HSE predicts that nitrogen substituting for oxygen (N_O) in MoTeO₆ [R3̄] has a transition level above valence band (+3/+2) of 1.94 eV and a transition level below conduction band (+3/+2) of 0.94 eV.
HSE predicts that fluorine substituting for tellurium (F_Te) in Cu₂MgSiTe₃S [Cm] (site 4b at 0.13 0.24 0.74) has a transition level above valence band (+1/-1) of 0.98 eV and a transition level below conduction band (+1/-1) of 0.74 eV.
r2SCAN with HSE06 band edges predicts that a scandium antisite on the strontium site (Sc_Sr) in SrSc₂F₈ [C2/m] (remark: further charges may be stable) has a transition level above valence band (+1/0) of 6.73 eV and a transition level below conduction band (+1/0) of 1.37 eV.
r2SCAN with HSE06 band edges predicts that the vanadium self-interstitial in triclinic Mg₂V₂O₇ (remark: further charges may be stable) has a transition level above valence band (+5/+4) of 1.10 eV, a transition level below conduction band (+5/+4) of 3.22 eV, a transition level above valence band (+4/+3) of 1.65 eV, a transition level below conduction band (+4/+3) of 2.67 eV, a transition level above valence band (+3/+2) of 2.12 eV and a transition level below conduction band (+3/+2) of 2.19 eV.
PBE0 predicts that a missing nitrogen atom neighboring a missing silicon atom (v_N–v_Si) in sinoite (Si₂N₂O) (remark: v_N–v_Si(-1) can rearrange into a lower defect; v_N–v_Si can rearrange into a lower defect) has a transition level above valence band (0/-1) of 2.35 eV.
DD-RSH-CAM gives tungsten substituting for tantalum (W_Ta) in M-TbTaO₄ (remark: 4f levels left out) a transition level above valence band (+1/0) of 4.25 eV, a transition level below conduction band (+1/0) of 2.72 eV, a transition level above valence band (0/-1) of 5.05 eV, a transition level below conduction band (0/-1) of 1.92 eV, a transition level above valence band (-1/-3) of 6.45 eV and a transition level below conduction band (-1/-3) of 0.52 eV.
HSE predicts that the oxygen self-interstitial (Oᵢ) in Sr₂GeO₄ [Fddd] has a transition level above valence band (-1/-2) of 3.78 eV and a transition level below conduction band (-1/-2) of 1.46 eV.
r2SCAN+rVV10 with HSE06 band edges gives Sn vacancy in Pt2SnS6 [C2/m] (remark: further charges may be stable) a transition level above valence band (+1/0) of 0.36 eV, a transition level below conduction band (+1/0) of 1.56 eV, a transition level above valence band (0/-2) of 1.38 eV and a transition level below conduction band (0/-2) of 0.55 eV.